Computed values

We ran r2SCAN with a full core hole on an O atom (neighbours Ga at 1.79 Å (which has 4 O), Ga at 1.85 Å (4 O), In at 2.08 Å (6 O)) in a-InGaZnO4 at a low density of 4.75 g/cm³ (quenched sample no. 7, free of defects, convolved with a 1 eV broadening function, energies calibrated on the observed peak of ZnO) (remark: not checked against measurements; a learned potential made the glass) and found that its O K-edge XANES peak height (absolute cross section, peak 1 of 3) is 0.98 Mb, its maximum cross-section σ_max of O K-edge absorption peak 2 of 3 is 0.96 Mb and its photoabsorption cross-section σ at the 3rd of 3 O K-edge peaks is 0.50 Mb.